DFT results

| Compound | Case | Theory | Remark | d(Mo–H) [angstrom] | Minimum bond distance r_min(Mo–Mo) [angstrom] | max. Mo-Mo bond distance [angstrom] |
|---|---|---|---|---|---|---|
| pristine Mo(110) | surface Mo atom (bonded to H and 10 Mo; level with the adsorbate-free surface's top heavy atom; one of 2 alike) beside reacted MeOH (split into CH3O (on Mo) and H (on Mo)), coverage 0.89 per nm² | r2SCAN+rVV10 | other products may be lower | 2.07 | 2.63 | 3.17 |